Relaxed structures from a DFT study of randomly placed Mo atoms on Al sites in CuAl2 (I4/mcm); 11.9 per 100 lattice sites, or 18% of the Al sites

They can include metastable forms, forms that only their symmetry keeps from distorting, and reference structures, such as a clean host or a free molecule. Many lattices were held, and may come from another functional. Learned potentials proposed many of the starting structures, and made any amorphous part.

A periodic cell (115 Al, 70 Cu and 25 Mo atoms), relaxed in PBEsol with the lattice free:
210
Lattice="-11.6242 -6.0227 4.7363 -5.9648 12.2993 -4.8018 -2.8794 -9.1266 -11.889" pbc="T T T"
Cu -8.437 3.22 -15.552
Al -9.73 1.565 -14.377
Mo -8.514 -0.654 -14.309
Cu -8.971 -3.18 -13.113
Cu -11.485 0.2 -13.13
Cu -8.558 3.128 -13.052
Al -7.083 -2.049 -12.095
Al -7.953 -5.267 -11.996
Al -11.016 -4.096 -11.976
Al -5.064 -3.9 -11.969
Al -18.303 -1.62 -11.987
Al -7.949 0.945 -12.027
Al -13.613 1.307 -11.984
Al -10.704 2.403 -11.983
Mo -16.817 -3.742 -11.94
Mo -9.603 5.265 -11.947
Mo -13.7 -5.039 -11.826
Al -12.61 -1.825 -11.819
Al -9.81 -1.132 -11.845
Mo -15.404 -0.554 -11.848
Mo -3.549 -6.952 -11.701
Cu -5.806 -5.895 -10.775
Cu -11.671 0.343 -10.763
Cu -8.62 -9.125 -10.733
Cu -11.529 -6.176 -10.728
Cu -17.606 -6.003 -10.741
Cu -8.926 -3.214 -10.739
Cu -14.618 -2.819 -10.736
Cu -6.099 -0.175 -10.721
Cu -8.705 2.922 -10.692
Al -7.723 5.054 -9.908
Al -6.514 -9.966 -9.791
Al -15.51 -4.936 -9.774
Al -15.533 1.323 -9.798
Al -7.498 -7.18 -9.686
Al -16.673 -1.861 -9.73
Al -16.876 -8.145 -9.633
Mo -4.6 -7.952 -9.617
Al -13.642 -6.887 -9.64
Al -18.341 -4.011 -9.597
Al -6.844 -4.025 -9.591
Al -6.685 2.088 -9.596
Al -10.549 4.393 -9.58
Mo -12.485 -9.732 -9.511
Al -10.52 -8.092 -9.529
Al -9.56 -5.255 -9.493
Al -3.717 -5.193 -9.534
Al -12.67 -3.965 -9.493
Al -5.032 -2.065 -9.491
Al -8.065 -1.163 -9.495
Al -13.745 -0.829 -9.546
Al -12.471 2.432 -9.491
Al -9.583 -10.987 -9.388
Mo -10.865 -1.838 -9.407
Al -9.712 0.995 -9.402
Al -19.448 -0.839 -9.337
Cu -14.779 -8.889 -8.423
Cu -17.662 -6.154 -8.417
Cu -11.585 -6.014 -8.351
Cu -14.745 -2.925 -8.364
Cu -5.96 -0.026 -8.369
Cu -17.438 0.236 -8.403
Cu -11.88 0.343 -8.362
Cu -11.545 -11.929 -8.346
Cu -8.451 -8.973 -8.309
Cu -5.768 -5.881 -8.338
Cu -8.812 -3.221 -8.325
Cu -8.73 3.104 -8.333
Cu -14.538 3.287 -8.346
Al -7.836 7.235 -7.363
Al -13.539 -10.829 -7.288
Al -12.793 -7.954 -7.288
Mo -9.887 -1.044 -7.268
Al -16.616 2.366 -7.26
Al -6.927 4.376 -7.282
Mo -10.809 -9.667 -7.172
Al -6.436 -7.903 -7.151
Al -9.568 -7.063 -7.152
Al -15.632 -6.95 -7.175
Al -16.513 -4.329 -7.247
Al -4.775 -3.955 -7.162
Al -10.975 -3.808 -7.219
Mo -17.97 -2.183 -7.231
Al -6.884 -2.09 -7.173
Al -15.567 -0.916 -7.168
Al -3.877 -0.891 -7.188
Al -13.877 1.114 -7.173
Al -12.408 4.332 -7.238
Mo -13.743 -5.123 -7.087
Al -7.77 -5.071 -7.098
Al -1.862 -4.993 -7.095
Al -7.982 0.893 -7.116
Al -12.796 -1.888 -7.043
Al -10.765 2.157 -7.017
Mo -5.494 2.258 -6.933
Al -9.695 5.16 -6.942
Cu -14.702 -8.998 -5.993
Cu -11.576 -6.171 -5.989
Cu -14.867 -2.969 -6.006
Cu -2.867 -2.876 -5.996
Cu -5.948 -0.149 -5.971
Cu -11.835 0.106 -5.974
Cu -17.408 0.281 -6.048
Cu -8.689 3.053 -5.969
Cu -14.383 3.442 -6.01
Cu -5.876 6.107 -5.999
Cu -11.623 6.433 -5.954
Cu -8.576 9.27 -5.958
Cu -11.676 -11.934 -5.947
Cu -8.419 -8.918 -5.923
Cu -5.692 -5.871 -5.904
Cu -8.742 -3.075 -5.93
Al -12.487 -9.929 -4.854
Al -3.493 -5.077 -4.863
Mo -12.674 -3.934 -4.92
Mo -11.016 -2.168 -4.892
Al -4.037 1.055 -4.917
Mo -18.148 2.6 -4.944
Mo -5.278 3.78 -4.858
Al -10.562 -8.134 -4.779
Al -13.659 -6.864 -4.818
Al -9.771 -4.967 -4.839
Al -16.7 -1.851 -4.821
Al -8.01 -0.973 -4.773
Mo -14.17 -0.641 -4.806
Al -15.63 1.559 -4.826
Al -12.848 1.912 -4.776
Mo -11.271 3.919 -4.81
Al -16.372 4.433 -4.787
Al -13.59 5.461 -4.763
Al -9.609 7.276 -4.762
Al -6.869 7.938 -4.814
Mo -5.346 10.008 -4.784
Al -7.646 -6.875 -4.707
Al -15.574 -5.076 -4.738
Al -6.656 -3.879 -4.744
Al -4.757 -1.986 -4.72
Al -9.827 0.956 -4.731
Al -7.962 5.018 -4.63
Al -6.947 1.797 -4.513
Cu -14.494 -8.975 -3.679
Cu -17.452 0.291 -3.683
Cu -11.596 -6.085 -3.602
Cu -14.863 -3.068 -3.628
Cu -2.757 -2.929 -3.573
Cu -5.827 -0.17 -3.568
Cu -11.909 0.073 -3.574
Cu -8.966 2.937 -3.615
Cu -2.962 2.967 -3.623
Cu -14.386 3.403 -3.594
Cu -6.001 6.058 -3.577
Cu -11.624 6.358 -3.566
Cu -8.53 9.231 -3.56
Cu -5.569 -5.86 -3.531
Cu -8.724 -3.016 -3.545
Al -12.878 -1.961 -2.725
Al -13.595 -4.959 -2.496
Al -10.874 -3.873 -2.526
Al -10.096 -1.115 -2.48
Mo -6.729 3.786 -2.518
Al -4.119 4.906 -2.509
Al -12.483 -8.055 -2.396
Al -9.509 -6.889 -2.431
Al -0.736 -1.947 -2.445
Al -15.713 -1.143 -2.426
Mo -8.141 0.538 -2.417
Al -13.995 0.957 -2.448
Al -4.914 1.923 -2.37
Al -10.932 2.147 -2.392
Al -16.734 2.334 -2.379
Al -9.873 4.886 -2.431
Al -8.022 6.997 -2.379
Al -7.688 -4.964 -2.344
Al -4.716 -3.816 -2.306
Al -10.841 8.496 -2.333
Al -6.749 -2.065 -2.233
Al -1.905 1.109 -2.223
Al -12.561 4.317 -2.152
Al -15.472 5.213 -2.235
Al -13.627 7.326 -2.153
Al -3.747 -0.995 -2.14
Cu -14.593 -3.043 -1.266
Cu -14.676 3.056 -1.264
Cu -11.544 -5.925 -1.229
Cu -8.884 -2.944 -1.184
Cu -5.803 -0.132 -1.192
Cu -11.985 0.051 -1.213
Cu -8.853 2.879 -1.23
Cu -2.869 3.16 -1.239
Cu -11.588 6.352 -1.192
Al -6.827 1.862 -0.322
Al -12.581 -3.919 -0.057
Mo -3.607 0.938 -0.141
Al -13.581 -6.87 -0.015
Al -9.589 -4.969 0.035
Al -14.029 -0.885 -0.04
Al -1.773 -0.805 -0.022
Al -9.797 0.967 -0.048
Al -12.676 2.272 -0.047
Al -6.868 -3.965 0.115
Mo -4.879 -2.355 0.105
Al -10.782 -1.84 0.147
Al -7.857 -0.865 0.075
Al -15.831 1.299 0.112
Cu -11.916 0.159 1.12
Cu -11.55 -5.878 1.165
Cu -8.784 -2.907 1.209
Al -12.6 -1.899 2.329
Al -10.742 -3.752 2.443
Cu -11.418 -5.908 3.502

A periodic cell (115 Al, 70 Cu and 25 Mo atoms), relaxed in PBEsol with the lattice free:
210
Lattice="-3.0398 -2.9505 -11.872 -2.9257 -14.7758 2.3517 -15.1857 3.0669 2.3422" pbc="T T T"
Cu -3.062 -3.073 -10.666
Cu -9.102 -2.847 -10.71
Cu -6.094 -5.929 -10.643
Mo -5.173 -13.846 -9.654
Mo -11.319 -8.17 -9.604
Al -10.261 -4.714 -9.635
Al -7.086 -3.762 -9.57
Al -12.989 -3.716 -9.568
Al -6.971 -15.819 -9.537
Al -8.122 -12.795 -9.508
Al -5.071 -7.88 -9.485
Al -3.937 -5.092 -9.493
Al -5.127 -2.074 -9.492
Al -9.969 -10.824 -9.424
Al -6.966 -9.711 -9.394
Al -8.217 -6.646 -9.423
Al -14.026 -0.893 -9.436
Mo -11.178 -1.826 -9.218
Cu -18.188 -5.708 -8.401
Cu -15.14 -2.935 -8.407
Cu -8.979 -14.825 -8.342
Cu -6.163 -11.817 -8.31
Cu -11.982 -11.716 -8.341
Cu -8.966 -8.783 -8.253
Cu -15.175 -8.704 -8.349
Cu -12.086 -5.906 -8.346
Cu -6.083 -5.709 -8.303
Cu -9.039 -2.955 -8.273
Cu -2.821 -2.974 -8.332
Al -12.943 -13.786 -7.28
Mo -14.38 -11.086 -7.291
Al -13.096 -7.88 -7.257
Mo -12.919 -1.959 -7.288
Mo -18.952 -14.02 -7.218
Al -6.919 -13.958 -7.208
Al -10.119 -12.943 -7.181
Al -16.324 -12.713 -7.203
Al -11.129 -9.671 -7.193
Al -10.114 -6.864 -7.224
Al -13.969 -4.777 -7.178
Al -17.118 -3.801 -7.232
Al -11.124 -3.786 -7.153
Al -16.035 -0.892 -7.249
Mo -9.913 -0.657 -7.178
Al -11.022 -15.717 -7.093
Al -8.131 -10.874 -7.105
Mo -17.393 -9.517 -7.129
Al -6.928 -7.837 -7.056
Al -19.272 -7.711 -7.074
Mo -16.016 -6.523 -7.064
Al -8.174 -4.899 -7.065
Al -4.711 -3.96 -7.11
Mo -6.754 -2.414 -7.063
Mo -5.028 -9.78 -6.961
Al -4.148 -6.834 -7.026
Cu -15.034 -14.385 -5.967
Cu -6.231 -11.972 -5.957
Cu -18.2 -11.709 -5.968
Cu -11.97 -11.683 -5.998
Cu -15.017 -8.789 -6.033
Cu -12.054 -5.86 -5.961
Cu -18.276 -5.595 -6.026
Cu -15.125 -2.862 -5.997
Cu -8.932 -14.877 -5.94
Cu -9.079 -8.863 -5.911
Cu -6.095 -5.628 -5.924
Cu -2.809 -2.986 -5.911
Cu -9.143 -2.887 -5.872
Mo -4.089 -10.831 -5.062
Mo -17.214 -7.737 -5.11
Al -20.119 -12.726 -4.989
Al -16.132 -10.692 -4.979
Al -13.126 -9.782 -4.952
Al -11.213 -1.74 -4.955
Al -8.068 -0.853 -4.952
Al -13.913 -12.579 -4.862
Al -19.178 -9.606 -4.939
Al -14.22 -6.777 -4.875
Al -6.888 -15.812 -4.804
Al -17.151 -13.793 -4.822
Al -4.943 -13.788 -4.846
Al -6.948 -9.848 -4.787
Al -11.101 -7.957 -4.776
Mo -5.21 -7.946 -4.789
Al -7.999 -6.831 -4.752
Al -10.017 -5.01 -4.808
Al -16.11 -4.906 -4.821
Al -13 -3.688 -4.796
Al -5.018 -2.145 -4.793
Al -17.182 -1.993 -4.817
Al -15.955 0.948 -4.771
Mo -10.991 -13.779 -4.682
Al -8.18 -12.846 -4.699
Al -9.983 -10.925 -4.723
Al -13.936 -0.974 -4.748
Al -7.128 -3.629 -4.585
Al -4.098 -4.878 -4.478
Cu -8.84 -14.909 -3.569
Cu -15.012 -14.454 -3.607
Cu -6.059 -11.867 -3.586
Cu -18.094 -11.753 -3.62
Cu -12.085 -11.569 -3.575
Cu -15.109 -8.785 -3.637
Cu -8.982 -8.817 -3.561
Cu -2.929 -8.844 -3.622
Cu -12.118 -5.937 -3.631
Cu -18.092 -5.626 -3.635
Cu -15.139 -2.916 -3.618
Cu -2.943 -2.89 -3.556
Cu -12.096 0.196 -3.563
Cu -6.173 -5.715 -3.525
Cu -9.46 -2.925 -3.533
Cu -5.992 -0.199 -3.527
Al -4.939 -9.775 -2.618
Al -17.238 -9.558 -2.569
Al -16.261 -6.855 -2.558
Al -3.893 -12.595 -2.499
Al -13.043 -8.018 -2.495
Al -6.836 -7.89 -2.481
Al -4.076 -6.869 -2.524
Al -14.129 -4.926 -2.464
Al -5.032 -15.61 -2.446
Al -12.847 -13.715 -2.449
Al -16.086 -12.604 -2.407
Al -14.148 -10.74 -2.406
Al -10.009 -6.816 -2.39
Al -2.033 -5.032 -2.406
Al -17.319 -3.691 -2.404
Mo -5.445 -3.369 -2.357
Mo -12.645 -2.251 -2.431
Al -15.995 -0.868 -2.421
Al -14.189 1.105 -2.405
Al -7.104 -13.697 -2.287
Mo -10.099 -12.86 -2.28
Al -8.121 -10.969 -2.341
Al -10.859 -9.834 -2.299
Al -7.484 -1.775 -2.31
Al -4.004 -0.949 -2.28
Al -10.128 -0.844 -2.315
Al -8.098 -4.855 -2.248
Al -11.051 -4.212 -2.104
Cu -18.15 -11.667 -1.254
Cu -15.158 -2.948 -1.273
Cu -5.924 -11.668 -1.235
Cu -12.157 -11.573 -1.195
Cu -8.898 -8.763 -1.211
Cu -15.127 -8.731 -1.246
Cu -3.04 -8.743 -1.206
Cu -12.202 -6.122 -1.229
Cu -5.906 -5.746 -1.188
Cu -2.985 -3.009 -1.216
Cu -6.09 -0.016 -1.174
Cu -12.186 0.178 -1.222
Cu -9.236 -2.991 -1.131
Mo -11.14 -13.811 -0.201
Al -14.062 -0.999 -0.243
Al -16.141 -10.692 -0.073
Al -3.963 -4.902 -0.068
Al -13.066 -3.82 -0.12
Al -16.031 0.934 -0.109
Al -5.087 -13.824 -0.045
Al -14.118 -12.603 -0.045
Al -3.835 -10.809 -0.033
Al -5.055 -7.807 -0.024
Al -17.133 -7.662 0.009
Al -7.687 -6.927 -0.014
Al -1.961 -6.842 0.014
Al -14.279 -6.707 0.01
Al -16.161 -4.867 -0.02
Al -0.999 -3.905 -0.042
Al -5.09 -1.951 -0.011
Al -11.155 -1.898 -0.03
Al -1.956 -1.106 0.003
Mo -8.349 -0.734 -0.006
Al -10.088 1.062 -0.022
Al -7.016 -9.818 0.113
Al -13.095 -9.617 0.085
Al -11.054 -7.943 0.059
Mo -9.707 -5.419 0.072
Al -7.114 -3.785 0.068
Al -8.096 -12.77 0.169
Al -10.008 -10.903 0.193
Cu -5.93 -11.805 1.117
Cu -18.185 -11.588 1.119
Cu -15.192 -8.71 1.137
Cu -12.196 -5.819 1.079
Cu -15.112 -2.844 1.109
Cu -12.193 0.083 1.127
Cu -12.193 -11.69 1.151
Cu -8.995 -8.735 1.156
Cu -3.161 -8.697 1.19
Cu -9.177 -2.928 1.187
Cu -5.897 -5.776 1.258
Al -11.06 -3.981 2.218
Mo -6.646 -14.072 2.289
Al -10.152 -12.819 2.307
Al -16.074 -12.617 2.331
Mo -8.175 -11.01 2.337
Al -12.995 -2.058 2.298
Al -14.193 1.008 2.312
Al -14.17 -10.786 2.361
Mo -11.226 -9.521 2.416
Al -10.26 -6.901 2.448
Al -17.134 -9.713 2.499
Al -13.219 -7.698 2.47
Al -14.112 -4.821 2.5
Mo -16.104 -6.624 2.665
Cu -18.166 -11.805 3.463
Cu -12.061 -11.72 3.516
Cu -15.152 -8.847 3.516

A periodic cell (115 Al, 70 Cu and 25 Mo atoms), relaxed in PBEsol with the lattice free:
210
Lattice="11.6194 -6.1568 0.0291 -2.8883 -9.2652 11.9649 -2.9005 -9.1688 -11.8956" pbc="T T T"
Cu -2.803 -9.24 -10.727
Al 6.821 -14.385 -9.668
Al 3.862 -13.108 -9.54
Al 1.992 -11.141 -9.385
Al -0.974 -10.263 -9.256
Cu 8.617 -15.381 -8.289
Cu 2.899 -15.072 -8.311
Cu 5.873 -12.497 -8.28
Cu 0.022 -12.301 -8.289
Cu 2.923 -9.132 -8.302
Al -1.097 -14.242 -7.106
Mo -2.229 -11.513 -7.079
Al 3.906 -11.138 -7.142
Al 6.735 -10.451 -7.124
Mo 0.781 -10.017 -7.086
Mo -0.826 -8.274 -7.144
Al 6.711 -16.505 -7.008
Al 4.913 -14.435 -7.031
Al 2.015 -13.065 -7.03
Al 7.762 -13.411 -6.916
Cu 2.734 -15.225 -5.959
Cu 5.659 -18.488 -5.887
Cu 8.679 -15.431 -5.904
Cu -0.055 -12.339 -5.885
Cu 5.7 -12.318 -5.88
Cu 3.02 -9.177 -5.869
Cu 0.196 -6.089 -5.922
Al -0.944 -10.267 -4.902
Al -0.969 -4.141 -4.913
Al 6.634 -20.483 -4.78
Mo 4.844 -16.282 -4.754
Al -2.182 -13.227 -4.792
Mo 7.959 -11.544 -4.75
Al 0.818 -8.329 -4.771
Mo -2.007 -7.016 -4.833
Al 1.958 -17.317 -4.734
Al 7.593 -17.318 -4.658
Mo 6.501 -14.636 -4.721
Al 0.75 -14.329 -4.695
Al 3.788 -13.323 -4.69
Al 1.737 -11.153 -4.668
Al -1.004 -16.35 -4.604
Al 4.993 -10.188 -4.625
Al 6.831 -8.2 -4.506
Al 3.941 -7.269 -4.515
Cu 2.719 -15.245 -3.554
Cu 8.829 -9.269 -3.573
Cu -2.744 -9.222 -3.564
Cu 0.24 -6.015 -3.586
Cu 5.657 -18.519 -3.471
Cu -3.025 -15.285 -3.481
Cu -0.186 -12.332 -3.471
Cu 5.739 -12.342 -3.514
Cu 2.86 -9.377 -3.519
Al 7.724 -13.463 -2.582
Al 9.664 -11.362 -2.471
Al -1.001 -7.83 -2.463
Al 3.801 -17.2 -2.403
Al 4.969 -14.43 -2.422
Al -3.913 -13.107 -2.357
Al 6.848 -10.321 -2.426
Al 10.711 -8.15 -2.396
Al 1.99 -7.444 -2.384
Mo 3.528 -5.369 -2.43
Al 0.92 -3.974 -2.43
Al 1.97 -19.43 -2.257
Al -4.891 -16.461 -2.304
Mo 6.758 -16.316 -2.265
Al 1.88 -13.221 -2.337
Al 3.897 -11.257 -2.292
Al -2.086 -11.198 -2.307
Mo 0.436 -9.91 -2.309
Mo 5.057 -8.433 -2.342
Mo 8.197 -6.995 -2.331
Al 5.003 -20.574 -2.206
Al -1.931 -17.275 -2.164
Al -0.971 -14.448 -2.206
Mo 0.835 -16.422 -1.972
Cu 2.974 -15.121 -1.17
Cu 8.829 -9.332 -1.179
Cu 5.885 -6.148 -1.22
Cu 0.092 -6.024 -1.184
Cu 2.83 -3.043 -1.207
Cu 3.029 -21.489 -1.083
Cu -0.088 -18.617 -1.125
Cu 5.626 -18.382 -1.065
Cu -3.114 -15.19 -1.08
Cu -0.136 -12.331 -1.12
Cu 5.932 -12.308 -1.127
Cu 2.898 -9.323 -1.114
Cu -2.679 -9.083 -1.148
Al 4.833 -4.138 -0.275
Mo 2.167 -17.478 -0.216
Al 6.791 -8.152 -0.171
Al 3.91 -7.164 -0.237
Al 7.868 -5.174 -0.151
Al 1.88 -11.261 -0.132
Al 7.75 -17.271 0.031
Al 4.93 -16.293 -0.036
Al 6.833 -14.389 -0.044
Al 3.848 -13.189 0.019
Al 5.022 -10.124 0.009
Al 0.869 -8.296 -0.028
Al 9.655 -7.174 -0.005
Al 2.119 -5.136 -0.017
Al 0.919 -2.12 0.044
Mo 5.441 -22.212 0.086
Al 1.02 -20.496 0.081
Al -1.971 -19.501 0.054
Al -3.677 -17.354 0.102
Mo -0.845 -16.325 0.111
Al 0.934 -14.428 0.055
Al -0.858 -10.295 0.093
Al -2.025 -7.006 0.095
Al -0.907 -4.107 0.079
Al 6.815 -20.11 0.226
Al 3.811 -19.551 0.239
Al -1.976 -13.32 0.167
Al 7.743 -11.178 0.219
Cu 3.001 -21.697 1.245
Cu 0.004 -18.534 1.25
Cu 3.078 -15.312 1.211
Cu 5.794 -12.305 1.231
Cu -2.823 -9.198 1.23
Cu 2.984 -9.196 1.237
Cu 8.697 -9.167 1.211
Cu 0.093 -6.16 1.169
Cu 5.846 -5.962 1.179
Cu 2.961 -3.051 1.209
Cu 5.876 -18.222 1.336
Cu -2.992 -15.262 1.328
Cu 0.071 -12.353 1.282
Al 1.11 -16.613 2.182
Al 3.749 -17.507 2.333
Al -0.815 -8.24 2.338
Al 4.912 -20.623 2.433
Al -0.752 -14.571 2.403
Al 2.208 -13.354 2.43
Al 9.533 -11.3 2.445
Al 0.982 -10.26 2.387
Al 4.79 -7.86 2.385
Al 7.71 -7.176 2.382
Al 2.027 -7.087 2.389
Al 3.837 -5.046 2.355
Al 0.862 -4.046 2.44
Mo 2.101 -19.551 2.501
Al -1.98 -17.449 2.477
Al -4.9 -16.452 2.547
Al 7.717 -13.444 2.51
Al -1.951 -11.312 2.472
Mo 6.278 -9.917 2.516
Al 10.675 -8.24 2.481
Al 3.867 -11.253 2.622
Al 6.863 -16.363 2.707
Al 4.923 -14.383 2.69
Al -3.764 -13.221 2.652
Cu 5.751 -18.576 3.637
Cu 2.925 -15.503 3.593
Cu 0.246 -12.406 3.608
Cu 5.784 -12.352 3.626
Cu -2.679 -9.228 3.633
Cu 8.599 -9.204 3.567
Cu 2.886 -9.061 3.593
Cu -0.06 -6.243 3.57
Cu -2.832 -15.346 3.661
Al 2.115 -17.627 4.684
Al 7.626 -11.199 4.662
Mo -0.931 -4.071 4.745
Al 4.998 -16.479 4.814
Al 1.027 -14.516 4.791
Mo 6.695 -14.53 4.834
Al -1.767 -13.341 4.836
Mo -3.594 -11.496 4.843
Al 2.106 -11.034 4.796
Al -0.87 -10.477 4.85
Al 0.782 -8.291 4.793
Al 6.631 -8.112 4.785
Al -2.169 -7.077 4.813
Al 3.709 -7.021 4.775
Al 6.706 -20.64 4.882
Al -0.902 -16.502 4.895
Mo 3.468 -13.154 4.885
Mo 4.98 -10.189 4.882
Cu 5.719 -18.54 6.015
Cu 2.961 -15.61 5.975
Cu 0.358 -12.389 5.963
Cu 5.815 -12.355 6.032
Cu -2.751 -9.253 6.027
Cu 2.85 -9.056 6.002
Cu -0.076 -6.256 6.006
Al 6.737 -16.386 7.043
Al -0.65 -14.431 7.148
Al 4.898 -14.364 7.147
Al 7.761 -13.434 7.157
Al -2.06 -11.386 7.162
Al 3.786 -11.407 7.153
Al 6.567 -10.197 7.177
Al 0.957 -10.283 7.281
Al -0.846 -8.266 7.251
Al 2.091 -13.49 7.376
Cu -0.037 -12.291 8.313
Cu 3.037 -15.449 8.418
Cu 5.918 -12.247 8.425
Cu -2.873 -9.274 8.401
Cu 2.924 -9.258 8.368
Mo 3.785 -13.175 9.584
Mo 2.159 -11.592 9.561
Al -0.789 -10.244 9.57
Al 6.921 -14.233 9.75
Cu -2.764 -9.327 10.8
